Simulation summary

formula  space group  case  theory  remark  result  experiment
KLi2Pd3  P6/mmm  -  r²SCAN  -  mass density 5.75 g cm⁻³; energy above the convex hull of competing phases 88 meV atom⁻¹; E_coh per atom 2.95 eV per atom; DOS(EF) 0.23 per eV per atom  -
CsAgF₆  R3̄  -  r²SCAN  -  E_form -1.50 eV per atom  -
Li2LaSiN3  C2/m  -  r2SCAN, averaged at 300 K  -  mean hole effective mass mh* 1.15 mₑ  -
Cu₂BrCl  P4̄m2  -  HSE06  -  calculated smallest direct gap 2.31 eV  -
PrCoO3  R-3c  -  r²SCAN  -  mass density 7.60 g cm⁻³; energy above the convex hull of competing phases -45 meV atom⁻¹  PrCoO3 (perovskite, Pnma): density = 7.575 g/cm³ (from unit-cell volume)
Sr₂AlSiC₆  P6̄m2  -  PBEsol  -  mass density 3.33 g cm⁻³; DOS(EF) 0.25 per eV per atom  -
Pd₅IrTe₄  C2  -  r2SCAN+rVV10, from the optical spectrum  -  intraband plasma energy ħω_p 2.96 eV  -
La₂AlRhO₆  R3̄  temperature: 300  Boltzmann equation in PET-MAD (on a structure that the potential relaxed and DFT didn't)  -  mean LTC at room temperature (phonon Boltzmann equation, machine-learned force field) 2.70 W m⁻¹ K⁻¹; lattice contribution to the thermal conductivity at room temperature, maximum over all directions (Boltzmann transport, machine-learnt potential) 3.30 W m⁻¹ K⁻¹; LTC in the most thermally resistive direction at room temperature from the phonon Boltzmann equation with MLIP force constants 2.40 W m⁻¹ K⁻¹; lattice thermal conductivity anisotropy ratio κ_max/κ_min at room temperature (BTE, machine-learned potential) 1.39; mean phonon thermal conductivity κph at room temperature for isotopically pure material (Boltzmann transport, machine-learned force field) 2.70 W m⁻¹ K⁻¹; MLIP-BTE average phonon linewidth normalized by frequency at room temperature 3.7 %  -
Nd₂TiO₂Se₃  Cmcm  -  r²SCAN  4f moments left out  net spin moment 0.00 Bohr magnetons per atom  -
Cs₃PdF₅  Cmcm  -  r2SCAN+rVV10  -  V/N 23.5 Å³ per atom  -
BaHPO₃  R3m  -  r²SCAN  -  electronic contribution to the dielectric constant 2.87  -
NaLi₂NbSe₄  C2  -  r²SCAN  -  ion-clamped dielectric constant (r²SCAN) 7.07  -
Ca₃AsP  R3̄  -  r2SCAN+rVV10 with independent particles and r2SCAN+rVV10's gap  -  ion-clamped dielectric constant within the independent-particle approximation (IPA) 7.17; polarization-dependent absorption edge shift 0.36 eV  -
chalcopyrite CuInSe₂  -  -  r2SCAN+rVV10  -  calculated electronic band gap 0.00 eV  band gap = 1.02 eV (chalcopyrite, 300 K)
LiGe₂O₃(OH)₃  Cm  -  r2SCAN+rVV10  -  position of the strongest infrared absorption line 2449 cm-1; IIR of the most intense line 7574 km/mol per formula unit; summed intensity of all IR-active modes per unit volume 210.75 km/mol per Å³; fraction of the total IR intensity in the strongest line 36 %; highest zone-centre vibrational wavenumber excluding the longitudinal-optical (LO) shift 2549 cm-1  -
LaRu₂Si₂  I4/mmm  wavelength: 633, thickness: 10  r2SCAN, from the optical spectrum  -  intraband plasma energy ħω_p 4.18 eV  -